Relaxed structures from a DFT study of Ni on Ga's site in GaAlSb2 (P-4m2)

They can include metastable forms and reference structures, such as a clean host or a free molecule. Learned potentials proposed many of the starting structures, and made any amorphous part.

A periodic cell (Al12Ga11NiSb24, charge +1), relaxed in DD-RSH-CAM:
48
Lattice="-4.3383 -8.6766 -6.1288 4.3383 -8.6766 6.1288 -8.6766 4.3383 6.1288" pbc="T T T"
Al -6.485 -6.524 -3.123
Sb -2.173 -8.676 -1.563
Sb -6.447 -4.345 -1.567
Sb -2.146 -4.342 -1.581
Sb -2.192 -13.012 -1.537
Sb -6.51 -8.684 -1.55
Ga -0.027 -13.028 -0.011
Ga -8.648 -8.7 0.023
Ga -4.337 -8.68 -0.033
Ga -8.565 -4.359 -0.009
Ga -4.293 -4.335 -0.043
Sb -0.021 -15.272 1.442
Sb -4.355 -10.836 1.533
Sb -0.007 -10.845 1.538
Sb -4.331 -6.505 1.515
Sb 0.001 -6.512 1.537
Sb -8.654 -2.18 1.549
Sb -4.341 -2.173 1.525
Sb 0.009 -2.117 1.457
Sb -8.647 -6.514 1.56
Al -2.184 -10.833 3.045
Al -10.871 -6.516 3.009
Al -2.175 -6.499 3.046
Al -10.886 -2.188 2.982
Al -2.132 -2.163 3.002
Al -6.481 -10.884 3.119
Al 2.145 -10.772 3.084
Al -6.477 -6.518 3.068
Al 2.15 -6.534 3.09
Al -6.488 -2.176 3.066
Sb -6.519 -8.677 4.621
Sb -2.251 -8.667 4.599
Sb -6.49 -4.345 4.611
Sb -2.171 -4.326 4.582
Sb -6.473 -0.005 4.617
Sb -6.447 -13.006 4.726
Sb 2.098 -8.665 4.711
Ga -0.11 -8.66 6.124
Ga -8.683 -4.34 6.093
Ga -4.319 -4.324 6.138
Ga -0.015 -4.334 6.123
Ga -8.666 -0.001 6.09
Ga -4.378 -8.661 6.169
Sb -4.338 -6.479 7.719
Sb -0.036 -6.499 7.692
Sb -4.326 -2.19 7.732
Al -2.169 -6.458 9.254
Ni -4.344 -4.359 12.112

A periodic cell (Al12Ga11NiSb24, charge +1, net moment 2 μB), relaxed in DD-RSH-CAM:
48
Lattice="-4.3383 -8.6766 -6.1288 4.3383 -8.6766 6.1288 -8.6766 4.3383 6.1288" pbc="T T T"
Al -6.482 -6.505 -3.091
Sb -2.161 -8.675 -1.554
Sb -2.183 -13.036 -1.539
Sb -6.515 -8.68 -1.535
Sb -6.469 -4.333 -1.536
Sb -2.146 -4.319 -1.54
Ga -0.027 -13.058 -0.006
Ga -8.66 -8.689 0.015
Ga -4.329 -8.67 -0.042
Ga -8.615 -4.338 -0.012
Ga -4.305 -4.329 -0.024
Sb 0.005 -15.239 1.529
Sb -0.015 -10.862 1.519
Sb -4.341 -10.833 1.518
Sb -4.342 -6.508 1.529
Sb -0.017 -6.496 1.52
Sb -4.334 -2.167 1.546
Sb 0.006 -2.12 1.527
Sb -8.667 -6.506 1.555
Sb -8.664 -2.172 1.559
Al -2.178 -10.841 3.042
Al 2.138 -10.817 3.042
Al -10.863 -6.523 3.038
Al -2.177 -6.507 3.049
Al 2.135 -6.538 3.048
Al -10.861 -2.153 3.035
Al -2.14 -2.177 3.04
Al -6.473 -10.873 3.074
Al -6.498 -6.514 3.066
Al -6.494 -2.163 3.071
Sb -6.443 -13.009 4.64
Sb -6.525 -8.687 4.617
Sb -2.225 -8.677 4.602
Sb 2.087 -8.682 4.602
Sb -6.497 -4.341 4.615
Sb -2.18 -4.342 4.604
Sb -6.488 0.011 4.618
Ga -4.368 -8.668 6.145
Ga -0.056 -8.68 6.102
Ga -8.684 -4.339 6.102
Ga -4.331 -4.338 6.143
Ga -0.004 -4.345 6.112
Ga -8.667 0.038 6.121
Sb -4.33 -6.502 7.711
Sb 0.004 -6.52 7.666
Sb -4.332 -2.18 7.711
Al -2.134 -6.473 9.208
Ni -4.355 -4.341 12.124

A periodic cell (Al12Ga11NiSb24, net moment 1 μB), relaxed in DD-RSH-CAM:
48
Lattice="-4.3383 -8.6766 -6.1288 4.3383 -8.6766 6.1288 -8.6766 4.3383 6.1288" pbc="T T T"
Al -2.178 -10.853 -3.071
Al -6.477 -6.497 -3.084
Sb -2.16 -8.666 -1.55
Sb -2.175 -13.034 -1.545
Sb -6.515 -8.672 -1.542
Sb -6.476 -4.327 -1.538
Sb -2.151 -4.309 -1.544
Ga -0.018 -13.063 0.001
Ga -8.666 -8.677 0.019
Ga -4.334 -8.665 -0.024
Ga -8.637 -4.332 -0.017
Ga -4.313 -4.323 -0.011
Sb 0.016 -15.237 1.532
Sb -0.009 -10.865 1.512
Sb -4.342 -10.832 1.515
Sb -8.67 -6.495 1.545
Sb -4.339 -6.502 1.529
Sb -0.011 -6.484 1.511
Sb -8.662 -2.169 1.549
Sb -4.33 -2.156 1.537
Sb 0.018 -2.109 1.53
Al -2.174 -10.84 3.046
Al 2.145 -10.818 3.044
Al 2.139 -6.529 3.05
Al -2.136 -2.169 3.046
Al -6.479 -10.876 3.08
Al -6.502 -6.51 3.07
Al -2.171 -6.502 3.055
Al -6.493 -2.156 3.073
Al -10.852 -2.148 3.051
Sb -6.481 -13.007 4.643
Sb -6.521 -8.687 4.601
Sb -2.219 -8.675 4.592
Sb 2.098 -8.677 4.583
Sb -6.501 -4.334 4.602
Sb -2.174 -4.336 4.594
Sb -6.493 0.022 4.605
Ga -4.365 -8.67 6.145
Ga -0.046 -8.675 6.101
Ga -8.681 -4.335 6.117
Ga -4.332 -4.334 6.142
Ga 0.002 -4.342 6.121
Ga -8.67 0.054 6.129
Sb -4.327 -6.499 7.692
Sb 0.008 -6.519 7.658
Sb -4.331 -2.175 7.695
Al -2.137 -6.463 9.209
Ni -4.379 -4.335 12.16
